polar Pca2_1 Hf0.5Zr0.5O2(001) slab between the (0001) faces of two ruthenium electrodes shorted together, 8 cation planes thick, ordered alloy, hcp Ru strained to fit the film, abrupt single-domain model, polarization counted from cubic fluorite, polarized from bottom to top, with one O moved from the film's outermost layer into the electrode at the bottom interface, one per 79 Å², neutral cell by PBEsol with a finer k-mesh on r2SCAN+rVV10 geometries (remark: the same calculation in r2SCAN+rVV10 missed its lab check; the electrode is strained by up to 5.9%) → energy to transfer that O atom into the electrode 3.85 eV
hydroxylated (0001) surface of wurtzite ZnO with 5.6 bridging OH groups per nm², O atom (in C2H3O2; bonded to C, and to Zn of the surface; one of 2 alike) of the adsorbed product of the step OH* + AcOH → OAc* + H2O, 0.92 nm⁻² coverage by HSE06 ΔSCF on r2SCAN+rVV10 geometries (remark: not checked against measurements; the slab has an unscreened polarization field; the product may have lower forms) → O 1s binding energy shift relative to O bonded to C in gas-phase AcOH -3.16 eV
amorphous Ga-Zn oxide (Ga:Zn = 1:1), hydroxyl's O at interstitial H (charge +1) by HSE06 ΔSCF on r2SCAN geometries (remark: a learned potential made the glass; some sites include a lasting rearrangement of the glass) → 1σ spread of the O 1s core-level binding-energy shift over 32 sites 0.36 eV
H-Ge(111) surface with each top Ge atom singly terminated, etch step (*Ge)SiH3 + H2O(g) → *GeH + SiH3(OH)(g) (H2O breaking the last Si-Ge back bond), lateral cell size: 1.25 nm² by r2SCAN+rVV10 (remark: this method missed its lab check on barriers) → ΔE‡ relative to the adsorbed reactants 1.20 eV, ΔE‡ measured from the separated reactants 1.06 eV, backward activation energy Ea,b (adsorbed products as reference) 1.64 eV, overall energy barrier (largest increase from any state to a subsequent one, including desorption) 1.20 eV
interstitial O near the interface of amorphous SiO2 on amorphous InGaZnO4 (model 2), 4.0 Å into the amorphous InGaZnO4 from interface 2, bonded to 2 In + 1 Zn at charge +2, bonded to 2 In + 1 Zn at charge -2 by HSE06 hybrid DFT (remark: one site in one model; the defect moves or rebonds away from this site; its depth differs with its charge; this method missed its lab check) → A_iso(17O) of the atom with the highest spin population, q = -1 -81.1 MHz
a-InGaO (In:Ga = 1:5), O atom (of a hydroxyl; neighbours Ga at 1.84 Å (which has 4 O), In at 2.15 Å (6 O); H at 0.987 Å; 0.99 Å from the defect) at interstitial H (charge +1; as a hydroxyl; nearest metals Ga at 2.2 Å, Ga at 2.5 Å, In at 2.6 Å, Ga at 2.8 Å and Ga at 3.0 Å), broadened by 1 eV, energy scale aligned to the experimental peak of ZnO by LAK with a full core hole on r2SCAN geometries (remark: such values missed their lab check; a learned potential made the glass) → E_onset (O K-edge, σ = 0.25 Mb) 534.08 eV, centroid energy of the O K-edge absorption spectrum between 528 and 548 eV 539.69 eV, location of the 1st of 2 maxima in the O K-edge absorption cross-section 536.1 eV, energy position of oxygen K-edge XANES peak 2 of 2 537.9 eV
hydroxylated hexagonal La2O3(0001) surface at a coverage of 10.0 OH nm⁻², adsorbed product of the step O-H* + WF6 → O-WF5* + HF, 0.83 nm⁻² coverage by r2SCAN on r2SCAN+rVV10 geometries (remark: one of several forms of this termination; the surface is metastable, as it has a lower form; the product may have lower forms) → vacuum level (VL) shift due to the adsorbate, referenced to the adsorbate-free surface 1.67 eV
decomposition step of surface-bound cyclic CCCCHCHCH to cyclic CCCCCHCH plus adsorbed H on Si/Ti-terminated Ti5Si3(0001) by rev-vdW-DF2 (remark: the program warned about an electronic state) → C-H separation at the saddle point for the dissociating bond 1.91 angstrom, imaginary frequency of the transition state (magnitude, rigid slab) 884 cm⁻¹, net QTAIM charge on the adsorbate in the transition state -2.86 e, ZPE correction to the forward barrier -0.22 eV
alpha-Al2O3 in R-3c, Mo on Al's site, charge 0, spin 3/2, about C3 symmetry, nucleus: Al with 6 O at 1.84 to 1.98 Å, 3.53 Å from the atom with the most spin, mean of 3 alike by HSE06 hybrid DFT → ²⁷Al CQ 2.25 MHz, ηQ 0.83, N↑ − N↓ in the atom's Voronoi cell 0.004 electrons, integrated s spin density inside the atomic PAW sphere 0.001 electrons, spin-up minus spin-down p occupation in the atom's PAW sphere 0.001 electrons, integrated d spin density inside the atomic PAW sphere 0.001 electrons
a Si dangling bond (backed by three C) with added Cl near the interface of nitrided SiO2 on the polar faces of 4H-SiC, 0.7 Å into the 4H-SiC from interface 1, the Si face, (0001), of 4H-SiC against nitrided SiO2 by HISS (remark: one site in one model; shallow levels aren't counted; a lower structure may be missing) → stable charge state across the 4H-SiC band gap 0.00 e
the reaction Si2H6* → SiH3SiH2* + H* on Ni/Si-terminated NiSi(111) precovered with 1.7 CH2CHCH2 per nm², 1.16 nm² cell by harmonic transition-state theory on RPBE//rev-vdW-DF2 (remark: an adsorbed state may be short-lived; it may split as it lands; the reactant is unbound in this method, so this means little) → log10(k1/s⁻¹), forward step, T = 200 °C 10.4, log10(k1/s⁻¹), forward step, T = 300 °C 10.6, log10(k1/s⁻¹), forward step, T = 400 °C 10.6
CF3C(O)2CHC(CF3)O* → hfac* + O* over iridium(100), hfac: hexafluoroacetylacetonate by RPBE//rev-vdW-DF2 (remark: not checked against measurements) → ΔEr (each adsorbed species calculated separately) -0.72 eV